Simulation summary

optB88-vdW//rev-vdW-DF2 gives the reaction Mo(CH3NCH2)* → Mo* + CH3NCH2* on Mo/N-terminated β-Mo2N(001) (remark: the same calculation in rev-vdW-DF2 missed its lab check; the barrier may be too low, as DFT didn't follow the whole path) an activation energy (Ea) relative to the adsorbed reactant state of 0.63 eV.
optB88-vdW//rev-vdW-DF2 gives AlHI₂(a) → AlHI(a) + I(a) on IrAl(110)-Al/Ir (remark: the same calculation in rev-vdW-DF2 missed its lab check; a bond is so stretched that an adsorbate may be little more than its pieces; the barrier may be too low, as DFT didn't follow the whole path) an activation energy (Ea) relative to the adsorbed reactant state of 0.28 eV.
r²SCAN+rVV10 predicts that the reaction N-H* + SiMe3(NMe2) → N-SiMe3* + HNMe2 (first ligand exchange) on (10-10) surface of β-Si₃N₄ covered by 4.5 NH₂ and 4.5 NH per nm² (1.32 nm² simulation cell) has a Si-N bond length of the newly formed bond in the product of 1.75 Å.
PBE0-D3(BJ)//ωB97X-D3(BJ) gives the gas-phase dissociative ionization e⁻ + SnMe3(NMe2) → SnMe3⁺ + NMe2 + 2 e⁻ (remark: not checked against measurements) a thermodynamic energy threshold E_thr at 0 K of 8.86 eV.
DFT (PBEsol) predicts that the Σ79 (11 1 6)[11-2] symmetric tilt grain boundary in bcc W (remark: the same calculation in r2SCAN missed its lab check) has a specific grain boundary energy of 2.910 J/m^2.
DD-RSH-CAM predicts that Mgᵢ in cadmoselite (CdSe) (remark: a further charge may be stable; a lower state may be missing; this method missed its lab check) has a most positive stable charge of 2 e and a minimum stable charge state of 0.00 e.
scalar-relativistic Hartree-Fock gives an isolated pair of neutral Ne and Mn atoms (lowest electronic state found, relative to the separate atoms) (remark: not checked against measurements) an interaction energy at a separation of 0.125 Å of 12104.4 eV, an interaction energy at a separation of 0.15 Å of 8759.8 eV, an interaction energy at a separation of 0.2 Å of 4984.9 eV, an interaction energy at a separation of 0.25 Å of 3108.9 eV, an interaction energy at a separation of 0.3 Å of 2090.5 eV and an interaction energy at a separation of 0.35 Å of 1473.9 eV.
DD-RSH-CAM predicts that Hf_Mo in 2H-MoS₂ (P6₃/mmc) has a zero-phonon energy for hole capture at a centre of charge -2 of 0.74 eV, a lattice reorganization energy λ (h⁺ capture, initial q = -2) of 0.02 eV, a peak emission energy Eem for hole capture at charge -2 (if radiative) of 0.72 eV and a photoluminescence linewidth at 300 K for recombination of a valence-band hole with the defect in charge state -2 of 0.08 eV.